1. monoclinic HfO2, complex formed by the Hf vacancy and a Si-for-Hf substitution, charge -3, spin 1/2, about C1 symmetry, nucleus: Hf with 7 O at 2.02 to 2.26 Å, 3.65 Å from the atom with the most spin: PBEsol on HSE06 geometries (remark: the isotropic part lacks core polarization) Hf-177 isotropic HFCC -2.50 MHz, axial part (A∥ − A_iso)/2 of the ¹⁷⁷Hf hyperfine tensor 0.04 MHz
2. BaNi2P4 (I4/mmm), r2SCAN structure: HSE06 hybrid DFT (ρ₀λ)_a, constant mean free path 21.5 ×10⁻¹⁶ Ω m², ρλ along the c axis at constant λ 22.7 ×10⁻¹⁶ Ω m², constant-mean-free-path ρλ (harmonic mean over the three principal axes) 21.9 ×10⁻¹⁶ Ω m²
3. the aqueous cleavage of the Si-C bond of Si(OH)3-CH2SiH3 (a cluster model of SiC or SiCO) by F⁻, 2 further explicit waters, etchant at 1 mol/L, associative path: ωB97M-V/C-PCM//B3LYP-D4 (remark: this method missed its lab check) ΔG(separated reactants → reactant complex) at 25 °C -5.2 kJ/mol, free energy of the Si–F bond-forming transition state TS1 relative to the isolated reactants at 25 °C 37.2 kJ/mol, Gibbs free energy of the intermediate (adduct) relative to the separated reactants at 25 °C 22.9 kJ/mol, Gibbs free energy change ΔG on going from the separated reactants to the second TS (Si–C scission and hydrogen transfer) at 25 °C 111.1 kJ/mol, ΔGPC relative to isolated reactants (T = 25 °C) -58.9 kJ/mol
4. reaction Ru(tmm)(CO)3(g) + 3 H2(g) → Ru(s) + C2H4(g) + 3 CO(g) + 2 CH4(g), tmm: trimethylenemethane: optB88-vdW//rev-vdW-DF2 (remark: this method missed its lab check, putting depositions too far uphill) E_elec(products) − E_elec(reactants) 0.27 eV, thermodynamic driving force as ΔG of reaction at 200 °C, each gas at 1 bar -1.17 eV, thermodynamic driving force as ΔG of reaction at 300 °C, each gas at 1 bar -1.52 eV, thermodynamic driving force as ΔG of reaction at 400 °C, each gas at 1 bar -1.85 eV